Ba1 Hf1 K7 Nb7 O24 (R3m) by r2SCAN meta-GGA => E_f -2.9 eV per atom